DFT results

aqueous [Y(C2H3O2)(OH)(H2O)5]⁺, distorted dodecahedral, singlet, ligand bound by 2 carboxyl O; ligand, in any protonation state: acetate | ωB97M-V/SMD//B3LYP-D4 with no outer waters | Wiberg index of the yttrium–carboxyl oxygen bond 0.28 | Wiberg bond index (WBI) between Y and the hydroxo ligand 0.70 | minimum yttrium–water Wiberg bond index 0.28 | max. WBI(Y–OH2) 0.30